Simulation summary

compound & system & theory & shortest distance from the molecule's N to the surface's Ru [Å] & shortest distance from the molecule's Ru to the surface's Ru [Å] & height of the precursor's Ru above the undisturbed layer's top heavy atom [Å] & net Bader charge of the adsorbed molecule [e] \\
\hline
bare Ru(0001) & (ethylcyclopentadienyl)(pyrrolyl)ruthenium adsorbed on a full inhibitor layer of aniline (bound by aniline → C6H6N* + ½ H2; 1.9 per nm²), less one molecule per cell,, 1.57 nm² cell & r2SCAN+rVV10 & 2.10 & 2.55 & 0.0 & -0.42 \\